2D heterostructure WSSe/PtSe$_2$ by r2SCAN+rVV10 with HSE06 band edges => CBO (WSSe relative to PtSe$_2$) 0.725 eV
In2Se3-tet on GaSe by r2SCAN+rVV10 with HSE06 band edges => CBO (In$_2$Se$_3$-tet relative to GaSe) -0.622 eV
2D heterostructure ZrS$_3$/ZrNCl by r2SCAN+rVV10 with HSE06 band edges => CBO (ZrS$_3$ relative to ZrNCl) -0.091 eV
2D heterostructure MoS$_2$/Cu$_2$WS$_4$ by r2SCAN+rVV10 with HSE06 band edges => CBO (MoS$_2$ relative to Cu$_2$WS$_4$) -0.289 eV
2D heterostructure PtTe$_2$/GaS by r2SCAN+rVV10 with HSE06 band edges => CBO (PtTe$_2$ relative to GaS) -0.356 eV
2D heterostructure antimonene/HfS$_2$ by r2SCAN+rVV10 with HSE06 band edges (remark: unreliable, as it has next to no gap) => CBO (antimonene relative to HfS$_2$) 1.281 eV
2D heterostructure PtSSe/SiH by r2SCAN+rVV10 with HSE06 band edges => CBO (PtSSe relative to SiH) -1.238 eV
InSe on GaSe by r2SCAN+rVV10 with HSE06 band edges => CBO (InSe relative to GaSe) -0.701 eV
2D heterostructure SnS/WSTe by r2SCAN+rVV10 with HSE06 band edges => CBO (SnS relative to WSTe) 0.062 eV
2D heterostructure MoS$_2$/ZrS$_2$ by r2SCAN+rVV10 with HSE06 band edges => CBO (MoS$_2$ relative to ZrS$_2$) 0.838 eV
2D heterostructure SnSe$_2$/Sb$_2$Te$_2$Se by r2SCAN+rVV10 with HSE06 band edges (remark: unreliable, as it has next to no gap) => CBO (SnSe$_2$ relative to Sb$_2$Te$_2$Se) -0.459 eV
2D heterostructure WTeS/Mo$_x$W$_{1-x}$Te$_2$ (x = 0.5) by r2SCAN+rVV10 with HSE06 band edges => CBO (WTeS relative to Mo$_{0.5}$W$_{0.5}$Te$_2$) -0.665 eV
2D heterostructure BiOBr/WSi$_2$N$_4$ by r2SCAN+rVV10 with HSE06 band edges => CBO (BiOBr relative to WSi$_2$N$_4$) -1.927 eV
2D heterostructure Cu$_2$WS$_4$/MoTe$_2$ by r2SCAN+rVV10 with HSE06 band edges => CBO (Cu$_2$WS$_4$ relative to MoTe$_2$) -0.085 eV
2D heterostructure HfSSe/WSTe by r2SCAN+rVV10 with HSE06 band edges (remark: unreliable, as it has next to no gap) => CBO (HfSSe relative to WSTe) -1.488 eV
PtS2 on HfS2 by r2SCAN+rVV10 with HSE06 band edges => CBO (PtS$_2$ relative to HfS$_2$) 0.580 eV